DFT results

HSE06, on the structure from r²SCAN, of the electrons alone, at long wavelengths gives K₂NbO₃(OH) in Cm, monoclinic a HSE06 refractive index of 1.850 and a birefringence Δn calculated with HSE06 of 0.183.

HSE06, on the structure from r²SCAN, of the electrons alone, at long wavelengths predicts that AsPO₄ in Cc, monoclinic has a HSE06 refractive index of 1.766 and a birefringence Δn calculated with HSE06 of 0.195.

HSE06, on the structure from r²SCAN, of the electrons alone, at long wavelengths gives CsTaF₆ in R3̄, rhombohedral a HSE06 refractive index of 1.445 and a birefringence Δn calculated with HSE06 of 0.017.

HSE06, on the structure from r²SCAN, of the electrons alone, at long wavelengths predicts that ZnHfF₆ in Fm3̄m, cubic has a HSE06 refractive index of 1.413 and a birefringence Δn calculated with HSE06 of 0.000.